Computed values

ordered PbS$_{0.5}$Te$_{0.5}$ in R3m, No. 160, biaxial ε$_∥$ = -0.5%, (0001) plane; GGA-PBEsol; volume 29.2 Å³ per atom
MgLaPt$_2$Al$_2$ in P-3m1, No. 164; r²SCAN; density of states within about 0.2 eV of the Fermi level 0.524 states/eV per atom
CH$_4$N$_2$Te in Pnma, No. 62; DD-RSH-CAM; computed band gap 4.93 eV
SrIn in R-3m, No. 166, starting prototype: CuPt; r²SCAN; volume 36.6 Å³ per atom
ordered Cs$_{1.5}$K$_{0.5}$PdH$_2$ in Amm2, No. 38, in the unit cell of Cs$_3$RbPd$_2$H$_4$; LDA+SOC; computed band gap 0.90 eV
MoPtAu in Cmmm, No. 65, in the unit cell of MoPdPt; HSE; bulk modulus 316 GPa
BrCl2Li2Rb in Immm, orthorhombic, uniaxially strained by +1.6% along [010]; N12-SX; computed band gap 6.08 eV
ZrAg$_6$Al in P4/mmm, No. 123; r²SCAN; computed band gap 0.00 eV
MoCrSb$_4$ in Cm, No. 8, biaxial ε$_∥$ = +2.4%, (001) plane; r²SCAN; computed band gap 0.00 eV
Ti$_3$Ru in Fm-3m, No. 225, under 7.5 GPa pressure; r²SCAN; lattice constant a 6.226 Å; density 6.734 g/cm³; mean distance to the nearest neighbour 2.696 Å; shortest distance from Ti to its first shell of neighbours 2.696 Å; longest distance from Ti to its first shell of neighbours 2.696 Å; change in volume -4.328 %
TiAgCo$_2$ in P4/mmm, No. 123; r²SCAN (remark: doubtful); elastic constant C12 84.38 GPa; elastic constant C13 127.6 GPa; elastic constant C33 205.2 GPa; elastic constant C44 133.2 GPa; largest spin moment on one atom 1.100 μB; Poisson's ratio (Hill average) 0.255
LiVRhTl in F-43m, No. 216, in the unit cell of LiTaRhTl; HSE; mean electron effective mass 4.23 electron masses